Computed values

Crystal & Symmetry & Theory & Result \\
\hline
Na2CuIrF7 & Imma, #74 & DFT-r2SCAN & mean Bader effective charge QB of Na 0.92 e; mean Bader effective charge QB of Cu 1.42 e; mean Bader effective charge QB of Ir 1.73 e; mean Bader effective charge QB of F -0.71 e \\
YSc2Fe & P21/m, #11 & DFT-r2SCAN & mean Bader effective charge QB of Y 1.16 e; mean Bader effective charge QB of Sc 0.89 e; mean Bader effective charge QB of Fe -2.95 e \\
Y6Te3Se2 & R-3m & r²SCAN+rVV10 & mean Bader effective charge QB of Y 1.37 e; mean Bader effective charge QB of Te -1.57 e; mean Bader effective charge QB of Se -1.75 e \\
BaAgGe & Imm2, #44 & DFT-r2SCAN & mean Bader effective charge QB of Ba 1.22 e; mean Bader effective charge QB of Ag -0.47 e; mean Bader effective charge QB of Ge -0.75 e \\
AcP5 & P21/m & DFT-r2SCAN & mean Bader effective charge QB of Ac 1.97 e; mean Bader effective charge QB of P -0.39 e \\
TaV5Ir2 & P-4m2, #115 & DFT-r2SCAN & mean Bader effective charge QB of Ta 0.74 e; mean Bader effective charge QB of V 0.81 e; mean Bader effective charge QB of Ir -2.40 e \\
Pd8AlBi2 & C2/m, #12 & DFT-r2SCAN & mean Bader effective charge QB of Pd -0.38 e; mean Bader effective charge QB of Al 1.88 e; mean Bader effective charge QB of Bi 0.57 e \\
Y4CuS2 & Cmcm, #63 & DFT-r2SCAN & mean Bader effective charge QB of Y 1.46 e; mean Bader effective charge QB of Cu -2.35 e; mean Bader effective charge QB of S -1.75 e \\
LiInGeO4 & Pnma & DFT-r2SCAN & mean Bader effective charge QB of Li 0.91 e; mean Bader effective charge QB of In 2.02 e; mean Bader effective charge QB of Ge 2.40 e; mean Bader effective charge QB of O -1.33 e \\
Rb3YAs2S8 & P21, #4 & r²SCAN+rVV10 & mean Bader effective charge QB of Rb 0.84 e; mean Bader effective charge QB of Y 2.05 e; mean Bader effective charge QB of As 1.19 e; mean Bader effective charge QB of S -0.87 e \\
Ca3MgO4 & Pmmm, #47 & DFT-r2SCAN & mean Bader effective charge QB of Ca 1.51 e; mean Bader effective charge QB of Mg 1.74 e; mean Bader effective charge QB of O -1.57 e \\
MnSnSbO6 & C2/c & r²SCAN+U & mean Bader effective charge QB of Mn 1.92 e; mean Bader effective charge QB of Sn 2.56 e; mean Bader effective charge QB of Sb 3.04 e; mean Bader effective charge QB of O -1.25 e \\
Pt2TiSn & Cmcm, #63 & DFT-r2SCAN & mean Bader effective charge QB of Pt -1.18 e; mean Bader effective charge QB of Ti 1.64 e; mean Bader effective charge QB of Sn 0.72 e \\
C30H32N2 & P-1, #2 & r²SCAN+rVV10 & mean Bader effective charge QB of C 0.04 e; mean Bader effective charge QB of H 0.03 e; mean Bader effective charge QB of N -1.05 e \\
MnAs2 & Pnnm & DFT-r2SCAN & mean Bader effective charge QB of Mn 0.86 e; mean Bader effective charge QB of As -0.43 e \\
Mg2Zn & I4/mcm & DFT-r2SCAN & mean Bader effective charge QB of Mg 1.14 e; mean Bader effective charge QB of Zn -2.28 e \\
Ca2AgAtO6 & R3, #146 & DFT-r2SCAN & mean Bader effective charge QB of Ag 0.84 e; mean Bader effective charge QB of Ca 1.62 e; mean Bader effective charge QB of At 3.12 e; mean Bader effective charge QB of O -1.20 e \\
PbPdUO6 & P-31c & DFT-r2SCAN & mean Bader effective charge QB of Pb 1.55 e; mean Bader effective charge QB of Pd 1.48 e; mean Bader effective charge QB of U 2.95 e; mean Bader effective charge QB of O -1.00 e \\
SrCu2GeS4 & I-42m, #121 & DFT-r2SCAN & mean Bader effective charge QB of Sr 1.57 e; mean Bader effective charge QB of Cu 0.51 e; mean Bader effective charge QB of Ge 1.41 e; mean Bader effective charge QB of S -1.00 e \\
CsAsOF4 & P21/c, #14 & DFT-r2SCAN & mean Bader effective charge QB of Cs 0.96 e; mean Bader effective charge QB of As 3.10 e; mean Bader effective charge QB of O -1.17 e; mean Bader effective charge QB of F -0.72 e \\
Sc6Sb3AsSe2 & C2/m, #12 & DFT-r2SCAN & mean Bader effective charge QB of Sc 1.61 e; mean Bader effective charge QB of Sb -1.61 e; mean Bader effective charge QB of As -1.85 e; mean Bader effective charge QB of Se -1.48 e \\
MnPd3Zn2 & P4/mmm, #123 & DFT-r2SCAN & mean Bader effective charge QB of Mn 0.81 e; mean Bader effective charge QB of Pd -0.58 e; mean Bader effective charge QB of Zn 0.46 e \\
Au4Zn2AlSn & R-3m, #166 & DFT-r2SCAN & mean Bader effective charge QB of Au -0.94 e; mean Bader effective charge QB of Zn 0.60 e; mean Bader effective charge QB of Al 1.93 e; mean Bader effective charge QB of Sn 0.63 e \\
Sr2VF6 & P21/c & r²SCAN+U & mean Bader effective charge QB of Sr 1.72 e; mean Bader effective charge QB of V 1.57 e; mean Bader effective charge QB of F -0.84 e \\
V2WSe6 & C2/m & r²SCAN+rVV10 & mean Bader effective charge QB of V 1.37 e; mean Bader effective charge QB of W 1.25 e; mean Bader effective charge QB of Se -0.67 e \\
Na4PbGe2Se6 & C2 & r²SCAN+rVV10 & mean Bader effective charge QB of Na 0.86 e; mean Bader effective charge QB of Pb 0.98 e; mean Bader effective charge QB of Ge 0.81 e; mean Bader effective charge QB of Se -1.00 e \\
ScNiRhCu & Pmmm, #47 & DFT-r2SCAN & mean Bader effective charge QB of Sc 1.55 e; mean Bader effective charge QB of Ni -0.40 e; mean Bader effective charge QB of Rh -0.90 e; mean Bader effective charge QB of Cu -0.25 e \\
Y2ScSb3 & C2/m, #12 & r²SCAN+rVV10 & mean Bader effective charge QB of Y 1.72 e; mean Bader effective charge QB of Sc 1.61 e; mean Bader effective charge QB of Sb -1.68 e \\
TmCd3 & Cmcm & DFT-r2SCAN & mean Bader effective charge QB of Tm 1.45 e; mean Bader effective charge QB of Cd -0.48 e \\
Ta6Mo5Zn & Immm & DFT-r2SCAN & mean Bader effective charge QB of Ta 0.60 e; mean Bader effective charge QB of Mo -0.62 e; mean Bader effective charge QB of Zn -0.50 e \\
Ca2RuInN & P4/mmm & DFT-r2SCAN & mean Bader effective charge QB of Ca 1.35 e; mean Bader effective charge QB of Ru -0.30 e; mean Bader effective charge QB of In -0.95 e; mean Bader effective charge QB of N -1.44 e \\
Pd4Au3Sb & I4/mmm, #139 & DFT-r2SCAN & mean Bader effective charge QB of Pd -0.04 e; mean Bader effective charge QB of Au -0.17 e; mean Bader effective charge QB of Sb 0.68 e \\